* amorphous Zr67Sc21Hf12 oxynitride with 49% N: r2SCAN+rVV10 (remark: a learned potential made the glass; this method failed its lab check; its conductivities tend to be low) Allen–Feldman κ at 100 K 0.468 W/(m K), Allen–Feldman κ at 150 K 0.659 W/(m K), Allen–Feldman κ at 200 K 0.796 W/(m K), Allen–Feldman κ at 250 K 0.891 W/(m K), Allen–Feldman κ at 400 K 1.04 W/(m K), Allen–Feldman κ at 500 K 1.08 W/(m K)
* glassy ZrO2-Al2O3 (molar ratio 96.9:3.1): r2SCAN+rVV10 (remark: a learned potential made the glass) Cahill-Pohl lower limit to the thermal conductivity at 300 K 1.1 W/(m K), high-temperature minimum thermal conductivity (Cahill model) 1.3 W/(m K), longitudinal speed of sound 6.11 km/s, vT 3.17 km/s
* glassy Te59.1Se21.9Si14Ge5: HSE (remark: a learned potential made the glass) computed gap without tail states 1.545 eV
* amorphous Si86C14 at 2.431 g/cm³: r2SCAN+rVV10 (remark: a learned potential made the glass) scalar pressure P -1.5 GPa